When a neutral In interstitial in In3Al5N6P2 (space group P3m1) (64-atom cell, from the pure elements) is calculated with vdW-DF2 (remark: doubtful: it includes the strain energy of another functional's geometry), the energy of formation is 7.2 eV.
When the neutral In vacancy (VIn) (next to 9 In) in trigonal CoIn8 (space group P31m, #157) (In-rich limit, 27-atom supercell) is calculated with SevenNet-l3i5 (machine-learned potential), the energy of formation is 0.6 eV.
When a neutral S vacancy in Zr2CS MAX phase (space group P63/mmc) (32-atom cell, from the pure elements) is calculated with DFT (PBEsol), the energy of formation is 4.3 eV.
When a neutral S-on-Se antisite in TiMo3S6Se2 (space group Pmm2) (24-atom cell, from the pure elements) is calculated with r2SCAN+D3(BJ), the energy of formation is -0.4 eV.
We ran r2SCAN+SOC on the neutral La vacancy (VLa) in cubic La3AlO (space group Pm-3m, #221) (40-atom supercell, elemental reference states) (remark: doubtful) and found that its energy of formation is 1.7 eV.
When the neutral Te vacancy (VTe) (site 2 of 2) in triclinic Ga8Te2Se3S3 (space group P1, #1) (32-atom supercell, elemental reference states) is calculated with rMS-RPBEl (remark: doubtful: it includes the strain energy of another functional's geometry), the energy of formation is 1.3 eV.
When the neutral Ca vacancy (VCa) in tetragonal Ca2Au3Ga4Al (space group P-4m2, #115) (30-atom supercell, elemental reference states) is calculated with SevenNet-0 (machine-learned potential), the energy of formation is 2.4 eV.
When a neutral Ir-on-Rh antisite in Ti2Ir3Rh3 (space group P-6m2) (24-atom cell, from the pure elements) is calculated with hybrid DFT (HSE06) (remark: doubtful: it includes the strain energy of another functional's geometry), the energy of formation is -0.1 eV.